Formula & Symmetry & Case & Method & Mean distance to the nearest neighbour [Å] & Distance between the film's outermost nuclei [Å] & Shortest distance between two atoms [Å] \\
\hline
ThIrSi3 & #107 & (100) face, 6.4 Å film & r2SCAN & 2.492 & 4.534 & 2.271 \\